{"compound": "ErMn6Sn6", "space_group": "#191", "method": "r2SCAN meta-GGA", "net moment without 4f moments [μB per formula unit]": 0.00}
{"compound": "Ba2TbWO6", "space_group": "C2/m", "method": "r²SCAN+U", "net moment without 4f moments [μB per formula unit]": 0.00}
{"compound": "Cs3Ho3S8U", "space_group": "#166", "method": "r²SCAN+rVV10", "net moment without 4f moments [μB per formula unit]": 0.00}
{"compound": "NiPb3Pr5", "space_group": "#193", "method": "r2SCAN meta-GGA", "net moment without 4f moments [μB per formula unit]": 0.70, "magnetisation without 4f moments [T]": 0.029, "spin polarisation at Fermi level percent without 4f moments": 35}
{"compound": "Co8Mn4Sm", "space_group": "#139", "method": "r2SCAN meta-GGA", "net moment without 4f moments [μB per formula unit]": 26.28, "magnetisation without 4f moments [T]": 1.78, "spin polarisation at Fermi level percent without 4f moments": -26}
{"compound": "Nd2NiO4", "space_group": "Cmce", "method": "r²SCAN+U", "net moment without 4f moments [μB per formula unit]": 0.00}
{"compound": "Ge2Mn2Sm", "space_group": "#139", "method": "r2SCAN meta-GGA", "net moment without 4f moments [μB per formula unit]": 0.00}
{"compound": "HoMnO3", "space_group": "#62", "method": "r²SCAN+U", "net moment without 4f moments [μB per formula unit]": 4, "magnetisation without 4f moments [T]": 0.83}
{"compound": "Ga4Sm9", "space_group": "#87", "method": "r2SCAN meta-GGA", "net moment without 4f moments [μB per formula unit]": 0.00}
{"compound": "Al8Mn4Tb", "space_group": "#139", "method": "r2SCAN meta-GGA", "net moment without 4f moments [μB per formula unit]": 0.00}
{"compound": "CdPr", "space_group": "#221", "method": "r2SCAN meta-GGA", "net moment without 4f moments [μB per formula unit]": 0.51, "magnetisation without 4f moments [T]": 0.10, "spin polarisation at Fermi level percent without 4f moments": 31}
{"compound": "Cs2Ho2PuS6", "space_group": "#12", "method": "r²SCAN+rVV10", "net moment without 4f moments [μB per formula unit]": 0.00}
{"compound": "LaTb3Cr4O12", "space_group": "Pm", "method": "r²SCAN+U", "net moment without 4f moments [μB per formula unit]": 0.00}
{"compound": "BiO12Tm6", "space_group": "#148", "method": "r2SCAN meta-GGA", "remark": "4f levels left out", "net moment without 4f moments [μB per formula unit]": 1, "magnetisation without 4f moments [T]": 0.046, "spin polarisation at Fermi level percent without 4f moments": -100}
{"compound": "BiNd2", "space_group": "#139", "method": "r²SCAN+rVV10", "net moment without 4f moments [μB per formula unit]": 0.77, "magnetisation without 4f moments [T]": 0.095, "spin polarisation at Fermi level percent without 4f moments": -34}
{"compound": "Er2PaRb2Te6", "space_group": "#12", "method": "r²SCAN+rVV10", "net moment without 4f moments [μB per formula unit]": 1, "magnetisation without 4f moments [T]": 0.027}
{"compound": "orthorhombic NiO4Pr2", "space_group": "#64", "method": "r²SCAN+U", "net moment without 4f moments [μB per formula unit]": 0.00}
{"compound": "Pr5Sn3", "space_group": "#140", "method": "r2SCAN meta-GGA", "net moment without 4f moments [μB per formula unit]": 3.31, "magnetisation without 4f moments [T]": 0.15, "spin polarisation at Fermi level percent without 4f moments": 44}
{"compound": "CoSb2Sm", "space_group": "#129", "method": "r2SCAN meta-GGA", "net moment without 4f moments [μB per formula unit]": 0.00}
{"compound": "α-Sm", "space_group": "R-3m", "method": "r2SCAN meta-GGA", "net moment without 4f moments [μB per formula unit]": 0.00}
{"compound": "TmCo2B2C", "space_group": "I4/mmm", "method": "r2SCAN meta-GGA", "net moment without 4f moments [μB per formula unit]": 0.00}
{"compound": "O3SmTi", "space_group": "#62", "method": "r²SCAN+U", "net moment without 4f moments [μB per formula unit]": 1, "magnetisation without 4f moments [T]": 0.19}
{"compound": "PrPd2O4", "space_group": "I41/a", "method": "r2SCAN meta-GGA", "net moment without 4f moments [μB per formula unit]": 0.31, "magnetisation without 4f moments [T]": 0.041, "spin polarisation at Fermi level percent without 4f moments": -31}
{"compound": "Sr2Pb2HoCu3O8", "space_group": "P21/c", "method": "r2SCAN meta-GGA", "net moment without 4f moments [μB per formula unit]": 0.00}
{"compound": "Dy3GaNiS7", "space_group": "#173", "method": "r2SCAN meta-GGA", "net moment without 4f moments [μB per formula unit]": 0.00}
{"compound": "K3Pm3S8U", "space_group": "#166", "method": "r²SCAN+rVV10", "net moment without 4f moments [μB per formula unit]": 0.00}
{"compound": "Cu3ErFe4O12", "space_group": "#204", "method": "r²SCAN+U", "net moment without 4f moments [μB per formula unit]": 0.00}
{"compound": "Co2O12Pm5", "space_group": "#12", "method": "r²SCAN+U", "remark": "4f levels left out", "net moment without 4f moments [μB per formula unit]": 3, "magnetisation without 4f moments [T]": 0.14, "spin polarisation at Fermi level percent without 4f moments": -100}
{"compound": "AcNpO6Tm", "space_group": "#163", "method": "r2SCAN meta-GGA", "net moment without 4f moments [μB per formula unit]": 1, "magnetisation without 4f moments [T]": 0.079}
{"compound": "B2 CdSm", "method": "r2SCAN meta-GGA", "net moment without 4f moments [μB per formula unit]": 0.49, "magnetisation without 4f moments [T]": 0.11, "spin polarisation at Fermi level percent without 4f moments": 33}
{"compound": "CFe2Nd2Si2", "space_group": "#12", "method": "r2SCAN meta-GGA", "net moment without 4f moments [μB per formula unit]": 0.00}
{"compound": "Sm-type Tb", "method": "r2SCAN meta-GGA", "net moment without 4f moments [μB per formula unit]": 0.00}